Calculated properties

2H-AlN, (B_Al + Mg_Al) complex, charge +1, spin 1, about Cs symmetry, nucleus: Al with 4 N at 1.86 to 1.90 Å, 1.9 Å from the atom with the most spin, mean of 2 alike
functional: PBEsol on HSE06 geometries
remark: the isotropic part lacks core polarization
²⁷Al isotropic hyperfine coupling constant: -11.9 MHz
axial part b of the aluminum-27 hyperfine interaction (A∥ = A_iso + 2b): 0.63 MHz